r2SCAN run on HfO2 (Pca21), at 10 GPa finished: CBM effective mass = 1.68 m_0